{"formula": "Bi₃AsO₇", "sg": "P1̄", "xc": "DFT-PBE", "volume [Å³/atom]": 14.8}
{"formula": "Ba₄Zr₃SnO₁₂", "sg": "P4/mmm", "xc": "rigid-ion Morse (force field)", "volume [Å³/atom]": 14.6}
{"formula": "In₂AlAs₃", "sg": "P3m1", "xc": "DFT-r2SCAN", "volume [Å³/atom]": 26.5}
{"formula": "AlBNP", "sg": "P6̄m2", "xc": "PET-OMAD-S+D3(BJ) (machine-learned potential)", "volume [Å³/atom]": 13.8}